DFT-PBEsol run on Be12V [I4/mmm] finished: net magnetic moment μ = 0.0 μ_B/atom